[rev-vdW-DF2] CuCaBN in No. 129, V_B (q = 0) defect, 32-atom cell, from the pure elements (remark: doubtful: it includes the strain energy of another functional's geometry): formation energy = 2.44 eV
[PET-OMAD-S (machine-learned potential)] HfSbTe in No. 12, V_Sb (q = 0) defect, 30-atom cell, from the pure elements: formation energy = 1.09 eV
[PET-OMAD-S (machine-learned potential)] Ti2GeN in No. 166, V_Ge (q = 0) defect, 28-atom cell, from the pure elements: formation energy = 1.89 eV
[PBEsol] Ba4Bi2O (barium bismuth oxide) in No. 11, V_O (q = 0) defect, 28-atom cell, from the pure elements: formation energy = 5.69 eV
[r2SCAN+D3(BJ)-ATM] ZrTi3O8 (zirconium titanium oxide) in No. 115, V_Ti (q = 0) defect (site 2 of 2), 48-atom cell, from the pure elements: formation energy = 16.89 eV
[HSE06] Hg2Zn5Te7 (mercury zinc telluride) in No. 160, V_Te (q = 0) defect (site 1 of 7), 42-atom cell, from the pure elements (remark: doubtful: it includes the strain energy of another functional's geometry): formation energy = 2.13 eV
[OFR2] Ir4Y2GeSi3 in No. 115, B_i (q = 0) defect, 30-atom cell, from the pure elements (remark: doubtful: it includes the strain energy of another functional's geometry): formation energy = 1.21 eV
[r2SCAN+D3(BJ)] Ga2In4Se5S in No. 156, S_Se (q = 0) defect (site 2 of 5), 36-atom cell, from the pure elements: formation energy = -0.25 eV
[r2SCAN] intermetallic ScPd2Ni in No. 123, V_Ni (q = 0) defect, 32-atom cell, from the pure elements (remark: doubtful): formation energy = 1.07 eV
[r2SCAN+D3(BJ)] Sc4In2AlN7 (scandium indium aluminum nitride) in No. 44, V_N (q = 0) defect (site 2 of 7), 28-atom cell, from the pure elements: formation energy = 3.66 eV
[rMS-RPBEl] Sr3Pd4Sb4 in Pmmm, neutral Pd-on-Sb antisite (10-fold site), 33-atom cell, from the pure elements (remark: doubtful: it includes the strain energy of another functional's geometry): formation energy = 1.62 eV
[HSE06+D3(BJ)] MoTa3S6Se2 in No. 44, Se_i (q = 0) defect, 24-atom cell, from the pure elements (remark: doubtful: it includes the strain energy of another functional's geometry): formation energy = 1.32 eV
[PBEsol] AlBN2 in No. 156, V_B (q = 0) defect, 36-atom cell, from the pure elements (remark: doubtful): formation energy = 6.59 eV
[BEEF-vdW] intermetallic Nb4Ru5Ir in No. 2, V_Nb (q = 0) defect (9-fold site), 30-atom cell, from the pure elements (remark: doubtful: it includes the strain energy of another functional's geometry): formation energy = 2.82 eV
[r2SCAN] ZnCd2S2Se in No. 156, V_Se (q = 0) defect, 24-atom cell, from the pure elements: formation energy = 2.45 eV
[LDA] Mg3Zn4O7 (magnesium zinc oxide) in No. 12, Mg_Zn (q = 0) defect (site 1 of 2), 42-atom cell, from the pure elements (remark: doubtful: it includes the strain energy of another functional's geometry): formation energy = -2.69 eV
[HSE06] HfTi3VN5 (hafnium titanium vanadium nitride) in No. 8, v_Ti (q = 0) defect (site 2 of 3), 30-atom cell, from the pure elements (remark: doubtful: it includes the strain energy of another functional's geometry): formation energy = 0.68 eV
[PBEsol] intermetallic Ti3WAl2 in No. 123, He_i (q = 0) defect, 24-atom cell, from the pure elements: formation energy = 3.35 eV
[r2SCAN] intermetallic TiTa5Nb2 in No. 139, Nb_Ta (q = 0) defect (next to 8 Ta), 32-atom cell, from the pure elements: formation energy = -0.04 eV
[PBEsol+D3] CsRbLa2O4 (cesium rubidium lanthanum oxide) in No. 187, Rb_Cs (q = 0) defect, 32-atom cell, from the pure elements (remark: doubtful: it includes the strain energy of another functional's geometry): formation energy = 0.05 eV
[SevenNet-0 (machine-learned potential)] Zn3Be2SSe4 in No. 119, Be_i (q = 0) defect, 50-atom cell, from the pure elements (remark: doubtful): formation energy = 0.96 eV
[HSE06] Al5In3PAs7 in No. 160, V_As (q = 0) defect (site 1 of 7), 48-atom cell, from the pure elements (remark: doubtful: it includes the strain energy of another functional's geometry): formation energy = 4.69 eV
[r2SCAN] MgAuP in P3m1, neutral P vacancy (7-fold site), 24-atom cell, from the pure elements: formation energy = 2.04 eV
[optB86b-vdW] intermetallic RuRhZnSn in No. 216, V_Sn (q = 0) defect, 32-atom cell, from the pure elements (remark: doubtful: it includes the strain energy of another functional's geometry): formation energy = 4.00 eV
[LDA] Sc2InAl3N6 (scandium indium aluminum nitride) in No. 164, In_Sc (q = 0) defect, 48-atom cell, from the pure elements (remark: doubtful: it includes the strain energy of another functional's geometry): formation energy = 4.86 eV
[HSE06] BaPtSi3 in I4mm, neutral Si vacancy (5-fold site), 25-atom cell, from the pure elements (remark: doubtful: it includes the strain energy of another functional's geometry): formation energy = 1.01 eV
[HSE06] intermetallic La2IrAgZn in No. 2, Ag_Ir (q = 0) defect, 30-atom cell, from the pure elements (remark: doubtful: it includes the strain energy of another functional's geometry): formation energy = 1.36 eV
[r2SCAN] CoNi4Si10 (cobalt nickel silicide) in No. 12, Co_Si (q = 0) defect (site 3 of 5), 45-atom cell, from the pure elements: formation energy = 0.62 eV
[LDA] intermetallic ZrCu2Zn in No. 225, Zr_Zn (q = 0) defect, 32-atom cell, from the pure elements (remark: doubtful: it includes the strain energy of another functional's geometry): formation energy = 1.36 eV
[r2SCAN+rVV10] Pb2SnBr6 (lead tin bromide) in No. 166, V_Sn (q = 0) defect, 36-atom cell, from the pure elements: formation energy = 1.57 eV
[r2SCAN] BaSrMg2Si2 (barium strontium magnesium silicide) in No. 99, V_Ba (q = 0) defect, 24-atom cell, from the pure elements: formation energy = 2.83 eV
[PBEsol] GaAlSe3, neutral Al-on-Ga antisite in a sheet, 30-atom cell, from the pure elements: formation energy = -0.60 eV